Computed values

orthorhombic H2 I1 Na1 in Pmmn / r2SCAN / mean electronic dielectric constant ε∞ 2.355 / polarization-averaged long-wavelength refractive index 1.535
cubic CaGeO3 perovskite / r²SCAN+D3(BJ) / mean electronic dielectric constant ε∞ 3.921 / polarization-averaged long-wavelength refractive index 1.980 / double refraction (ne − no) 0.000
monoclinic ordered CuAlSe0.5S0.5Te in C2, +3% uniaxial strain along [010], other dimensions held / PBEsol (remark: doubtful) / mean electronic dielectric constant ε∞ 9.255 / polarization-averaged long-wavelength refractive index 3.042
Be3HgTe4 in P-43m, +3% biaxial strain in the (110) plane, other dimensions held / LDA (remark: doubtful) / mean electronic dielectric constant ε∞ 9.205 / polarization-averaged long-wavelength refractive index 3.034
monoclinic ordered ZnS0.5Se0.25Te0.25 in Pm, +1.6% uniaxial strain along [100], other dimensions held / r²SCAN+D3(BJ) / mean electronic dielectric constant ε∞ 6.269 / polarization-averaged long-wavelength refractive index 2.504
monoclinic ordered LiGaS1.5Se0.5 in C2 / r2SCAN / mean electronic dielectric constant ε∞ 4.768 / polarization-averaged long-wavelength refractive index 2.184
monoclinic Ca3 Ge1 O8 Sr3 in C2/m / r²SCAN+D3(BJ)-ATM / mean electronic dielectric constant ε∞ 3.404 / polarization-averaged long-wavelength refractive index 1.845
monoclinic Al1 Cs1 Te2 in C2/c / GAM / mean electronic dielectric constant ε∞ 4.719 / polarization-averaged long-wavelength refractive index 2.172